Formula  Space group  System  Theory  Result
Ru4Zr3Sc  R-3m, No. 166  Nb_Sc, substituted fraction x = 1/4  PET-OMAD-S (machine-learned potential)  substitution energy E_sub 0.8 eV
Ru5GeSi4  P4/mmm, No. 123  (110) surface, 4.1-Å-thick slab  DFT (r2SCAN)  surface energy per unit area 1.8 J/m2
MnMg2I6  -  V_Mg^0 in a sheet, 36-atom simulation cell  DFT (r2SCAN)  E_vac − EF 6.1 eV
In4HgAs4Se  R3m, No. 160  -  PET-OMat-S (machine-learned potential)  elastic stiffness constant C44 20.36 GPa; Poisson's ratio νH in the Hill approximation 0.288
Hf2ZrNb2S10  P3m1  neutral Li interstitial, 45-atom cell  HISS  density of states N(E) averaged over approximately EF ± 0.4 eV 0.308 states/eV per atom
PtRb4As2  R-3m, No. 166  (11-20) surface, 14.5-Å-thick slab  DFT-PBEsol  surface energy per unit area 0.3 J/m2
CsCl-type AlIr  -  -  TM  density of states N(E) averaged over approximately EF ± 0.4 eV 0.344 states/eV per atom
Au2Nb3  I4/mmm, No. 139  (110) surface, 4.8-Å-thick slab  DFT (r2SCAN)  surface energy per unit area 1.7 J/m2
Al2Ti  C2/m, No. 12  Pb_Ti, substituted fraction x = 1/18  HSE03  density of states N(E) averaged over approximately EF ± 0.4 eV 0.390 states/eV per atom
HfTe5  Cmcm, No. 63  -  rev-vdW-DF2  calculated occupied-unoccupied gap 0.000 eV
Ni4SrP2  P42/mnm, No. 136  (001) surface, 8.7-Å-thick slab  DFT (LDA)  E_vac − EF 3.8 eV
Sn7Au2Ni4  C2/m, No. 12  -  vdW-DF2  density of states N(E) averaged over approximately EF ± 0.4 eV 0.396 states/eV per atom